First-principles data

We ran r2SCAN on AuRb2Br (Fm-3m, cubic) and found that its bulk modulus K is 16 GPa.

When Ru2LaAgGe2 (P4mm, tetragonal) is calculated with PBEsol, the bulk modulus K is 111 GPa.

We ran PET-OMAD-S (machine-learned potential) on HfSnGe2O8 (Cmmm) and found that its bulk modulus K is 214 GPa.

We ran PBEsol on AlSc2N3 (P-3m1, trigonal) and found that its bulk modulus K is 225 GPa.

When ordered Ta0.5Nb0.5S (P-31m, trigonal) is calculated with HSE06, the bulk modulus K is 210 GPa.

We ran r2SCAN on InAuZr (F-43m, cubic) and found that its bulk modulus K is 119 GPa.

When silver(I,III) oxide (P42/mmc, tetragonal) is calculated with PBEsol, the bulk modulus K is 122 GPa.

We ran PET-OMAD-S (machine-learned potential) on Li5Cu3 (P4/mmm) and found that its bulk modulus K is 35 GPa.

When NbW3VC5 (P3m1) is calculated with PBEsol, the bulk modulus K is 356 GPa.

When Rb2NaLiTe2 (P-4m2) is calculated with PET-OMat-S (machine-learned potential), the bulk modulus K is 17 GPa.

When LuYBa2O5 (P1, triclinic) is calculated with PBEsol, the bulk modulus K is 94 GPa.

When ZnLuNi (P-62m, hexagonal) is calculated with r2SCAN, the bulk modulus K is 104 GPa.